Computed values

Within HSE06, V3Si2O8 in Pc is found to have an electronic part of the relative permittivity (εel) of 5.51, an index of refraction of 2.35, a refractive index anisotropy (Δn) of 0.642, an optical reflectivity at photon energies below Eg of 0.162 and an electronic contribution to the polarizability of 18.8 Å³ per formula unit.
Within HSE06, Na2Mg(SeO4)2·2H2O in P-1 is found to have an electronic part of the relative permittivity (εel) of 2.48, an index of refraction of 1.58, a refractive index anisotropy (Δn) of 0.043, an optical reflectivity at photon energies below Eg of 0.050 and an electronic contribution to the polarizability of 16.2 Å³ per formula unit.
Within r²SCAN+U+rVV10 and HSE06, K2WCl6 in C2/m is found to have an electronic part of the relative permittivity (εel) of 3.07, an ionic permittivity of 3.39, an index of refraction of 1.75, a refractive index anisotropy (Δn) of 0.027, an optical reflectivity at photon energies below Eg of 0.075 and an electronic contribution to the polarizability of 22.9 Å³ per formula unit.
PbFCl-type CaHBr was studied in r²SCAN and r²SCAN+rVV10, where its electronic part of the relative permittivity (εel) equals 3.74, its ionic permittivity equals 4.29, its index of refraction equals 1.93, its refractive index anisotropy (Δn) equals 0.024, its optical reflectivity at photon energies below Eg equals 0.101 and its electronic contribution to the polarizability equals 6.58 Å³ per formula unit.
Within r²SCAN and r²SCAN+rVV10, SnGe3Se4 in Pm is found to have an electronic part of the relative permittivity (εel) of 13.5, an ionic permittivity of 9.17, an index of refraction of 3.68, a refractive index anisotropy (Δn) of 0.215, an optical reflectivity at photon energies below Eg of 0.328 and an electronic contribution to the polarizability of 37.8 Å³ per formula unit.
Within r²SCAN+U and HSE06, MnTe6O13 in R-3 is found to have an electronic part of the relative permittivity (εel) of 4.55, an ionic permittivity of 20.8, an index of refraction of 2.13, a refractive index anisotropy (Δn) of 0.125, an optical reflectivity at photon energies below Eg of 0.131 and an electronic contribution to the polarizability of 38.3 Å³ per formula unit.
CsAlMo2O8 in P-3m1 was studied in HSE06, where its electronic part of the relative permittivity (εel) equals 2.74, its index of refraction equals 1.66, its refractive index anisotropy (Δn) equals 0.030, its optical reflectivity at photon energies below Eg equals 0.061 and its electronic contribution to the polarizability equals 19.1 Å³ per formula unit.
MgNiP4O12 in C2/c was studied in r²SCAN+U and HSE06, where its electronic part of the relative permittivity (εel) equals 2.57, its ionic permittivity equals 2.79, its index of refraction equals 1.60, its refractive index anisotropy (Δn) equals 0.018, its optical reflectivity at photon energies below Eg equals 0.054 and its electronic contribution to the polarizability equals 17.2 Å³ per formula unit.
Rb2HgO2 in I4/mmm was studied in r2SCAN, where its electronic part of the relative permittivity (εel) equals 2.95, its ionic permittivity equals 3.35, its index of refraction equals 1.72, its refractive index anisotropy (Δn) equals 0.215, its optical reflectivity at photon energies below Eg equals 0.070 and its electronic contribution to the polarizability equals 11.5 Å³ per formula unit.
Within r2SCAN, Ba3Sr5Ti8O24 in P4/mmm (remark: has imaginary modes) is found to have an electronic part of the relative permittivity (εel) of 5.79, an index of refraction of 2.41, a refractive index anisotropy (Δn) of 0.001, an optical reflectivity at photon energies below Eg of 0.171, an electronic contribution to the polarizability of 71.8 Å³ per formula unit and a highest LO frequency of the IR-active modes of 774 cm^-1.
HgC10N2H8Br2 in Cmmm was studied in HSE06, where its electronic part of the relative permittivity (εel) equals 3.40, its index of refraction equals 1.84, its refractive index anisotropy (Δn) equals 0.329, its optical reflectivity at photon energies below Eg equals 0.088 and its electronic contribution to the polarizability equals 30.1 Å³ per formula unit.
HfCl4 in P2/c was studied in HSE06, where its electronic part of the relative permittivity (εel) equals 3.08, its index of refraction equals 1.75, its refractive index anisotropy (Δn) equals 0.098, its optical reflectivity at photon energies below Eg equals 0.075 and its electronic contribution to the polarizability equals 13.1 Å³ per formula unit.